Calculated properties

KNiF<sub>5</sub> in #19 by r²SCAN → volume per atom 13.5 Å^3/atom
Cu2Bi4Te in R-3m by r²SCAN+rVV10 → volume per atom 28.7 Å^3/atom
Li<sub>5</sub>Zn<sub>2</sub>Ni<sub>3</sub>In<sub>5</sub>O<sub>15</sub> in #5 by r²SCAN → volume per atom 10.2 Å^3/atom
Ta<sub>4</sub>C<sub>3</sub>SCl in #156 by r²SCAN → volume per atom 13.9 Å^3/atom
ZrTc4Ge3 in Im-3m by r²SCAN → volume per atom 14.7 Å^3/atom
Y2AsBr2 in R-3m, rhombohedral by LDA → volume per atom 26.1 Å^3/atom
Ir<sub>6</sub>Bi<sub>5</sub>S<sub>2</sub> in #166 by r²SCAN → volume per atom 21.6 Å^3/atom
HfAlSi in Cmcm by r²SCAN → volume per atom 16.9 Å^3/atom
BaRb2GeTe4 in P21212, orthorhombic by r²SCAN+rVV10 → volume per atom 39.6 Å^3/atom
ordered Ga<sub>1.5</sub>Al<sub>0.5</sub>O<sub>3</sub> in #33 by r²SCAN → volume per atom 9.9 Å^3/atom
AgCdAlTeSe2 in C2221 by r²SCAN → volume per atom 28.0 Å^3/atom
BeTe in #136 by r²SCAN+rVV10 → volume per atom 23.5 Å^3/atom